First-principles data

compound & symmetry & case & method & result \\
\hline
Rh$_{2}$AgGa$_{3}$ & P4/mmm & - & PBEsol & (ρλ)_ab 18.75 10⁻¹⁶ Ω m²; c-axis resistivity–mean free path product 14.25 10⁻¹⁶ Ω m²; Poisson's ratio (Hill) 0.383; longitudinal sound velocity v$_{l}$ (polycrystalline) 4.455 km s⁻¹; transverse sound velocity v$_{t}$ of the polycrystalline aggregate 1.943 km s⁻¹; θ$_{D}$ from the mean sound velocity 268.2 K \\
AuNiSn & P4/nmm & - & PBEsol & (ρλ)_ab 9.077 10⁻¹⁶ Ω m²; c-axis resistivity–mean free path product 9.337 10⁻¹⁶ Ω m²; Poisson's ratio (Hill) 0.406; longitudinal sound velocity v$_{l}$ (polycrystalline) 3.650 km s⁻¹; transverse sound velocity v$_{t}$ of the polycrystalline aggregate 1.450 km s⁻¹; θ$_{D}$ from the mean sound velocity 190.4 K \\
LaIrAu & P-6m2 & - & PBEsol & (ρλ)_ab 12.12 10⁻¹⁶ Ω m²; c-axis resistivity–mean free path product 21.97 10⁻¹⁶ Ω m² \\
B1 ZrN & - & uniaxial [111] strain of +1.5% & PBEsol & (ρλ)_ab 6.757 10⁻¹⁶ Ω m²; c-axis resistivity–mean free path product 6.621 10⁻¹⁶ Ω m²; strain energy per atom 2.660 meV per atom; axial stress under uniaxial loading (tensile positive) 4.853 GPa \\